According to PET-OMAD-S (machine-learned potential), NbTi3 (I4/mmm, tetragonal) has a ΔE_f of 0.07 eV per atom.